Simulation summary

Calculations on a (11-20) film of IrCu3Al6 (about 8 Å thick, with Ga for the outermost Al) with LDA yield a density of states within about 0.2 eV of the Fermi energy of 0.268 states/eV per atom.
Calculations on a Ni4Au2Sn7(100) slab [C2/m] (13.2 Å film) with vdW-DF2 (remark: doubtful: it includes the strain energy of another functional's geometry) yield a surface energy γ of 0.47 J m⁻².
Calculations on Ca5N2S2 [C2/m] with vdW-DF3-opt2 yield a calculated energy band gap of 1.42 eV.
Calculations on a Fe2Ir(100) slab [C2/m] (16.7 Å film) with HSE06 yield a vacuum work function of 4.19 eV.
Calculations on a (100) film of PdCu3 (about 7 Å thick, with Zn for the outermost Cu) with HSE06 yield a vacuum work function of 4.40 eV.
Calculations on substitutional gallium on the silicon site (Ga_Si) in V2Si2O7 [C2/m] (1 in 6) with r²SCAN0 yield a calculated ε(lowest unoccupied) − ε(highest occupied) of 1.335 eV, a cell spin magnetic moment of 11 μ_B and a highest spin magnetic moment among all atomic sites of 1.671 μ_B.
Calculations on substitutional selenium on the sulfur site (Se_S) in BaPdS2 [Cmcm] (1 in 16) with r2SCAN yield a unit-cell edge length a of 6.845 Å, a length of lattice vector b of 10.73 Å, a lattice parameter c of 5.664 Å, an average bond length at the dopant site (2 nearest neighbors) of 2.487 Å and a relative change in mean atomic volume of 0.706 %.
With vdW-DF3-opt2, we obtain for PbCd4Te5 [Imm2] (remark: doubtful: it includes the strain energy of another functional's geometry) a formation energy of -0.31 eV atom⁻¹.
With vdW-DF-cx, we obtain for substitutional tin on the silicon site (Sn_Si) in NiSiP2 [P3m1] (25% Sn) a density of states within about 0.4 eV of the Fermi energy of 0.379 states/eV per atom.
Calculations on substitutional gallium on the aluminum site (Ga_Al) in Pt3Al [P4/mbm] (1 in 8) with r²SCAN+SOC (remark: doubtful: it includes the strain energy of another functional's geometry) yield a substitution energy E_sub of 1.02 eV.
With PBEsol, we obtain for an In2AlSb3(100) slab [Pmmn] (10.0 Å film) a density of states within about 0.2 eV of the Fermi energy of 0.360 states/eV per atom.
With r2SCAN, we obtain for a perovskite ScCrO3(001) slab (7.5 Å film) (remark: not the ground state) an E_vac − E_CBM of 3.55 eV.
With rev-vdW-DF2, we obtain for the (110) surface of ThAu2In [Fm-3m] (12.5 Å film) (remark: doubtful: it includes the strain energy of another functional's geometry) a surface energy γ of 1.19 J m⁻².
Calculations on Ir2Pd2Co3NiSi4 [Fmm2] with r²SCAN+rVV10 yield a mean atomic volume of 12.2 A^3/atom.
Calculations on the (110) surface of GaO [Imm2] (11.5 Å film) with SG4 yield a vacuum work function of 4.90 eV.
With LDA, we obtain for a neutral interstitial hydrogen atom (H_i) in Al3PAs2 [I-4m2] (30-atom cell, from the pure elements) (remark: doubtful: it includes the strain energy of another functional's geometry) a formation energy E_f of 1.71 eV.
With LDA, we obtain for a neutral silicon monovacancy (V_Si) (site 3 of 5) in Sn3Si5CGe7 [Cm] (48-atom cell, from the pure elements) (remark: doubtful: it includes the strain energy of another functional's geometry) a formation energy E_f of 2.53 eV.
With PBEsol, we obtain for a neutral phosphorus monovacancy (V_P) in ScAgP2O7 [C2] (33-atom cell) an average outward displacement of the defect's nearest neighbors of -0.123 Å and a largest host-atom relaxation distance of 1.317 Å.
Calculations on a double perovskite La2ZnIrO6(010) slab (8.6 Å film) with vdW-DF-C09 yield a vacuum work function of 4.39 eV.
With HSE06, we obtain for ScHf2Rh4Zn [R-3m] (remark: doubtful: it includes the strain energy of another functional's geometry) a formation energy of -1.09 eV atom⁻¹.
With HSE06, we obtain for a Gd3CuO6(110) slab [P-1] (5.9 Å film) a net magnetization of 2.10 μB per atom.
Calculations on CuAg3Hf2P4 [Cm] with HSE06 yield a density of states within about 0.4 eV of the Fermi energy of 0.073 states/eV per atom.
With LDA, we obtain for MgCd2ZnTe3S [Cm] (remark: doubtful: it includes the strain energy of another functional's geometry) a formation energy of -0.55 eV atom⁻¹.
Calculations on the (100) surface of Y4Al2O [I4/mmm] (6.8 Å film) with PBEsol yield a density of states within about 0.2 eV of the Fermi energy of 1.015 states/eV per atom.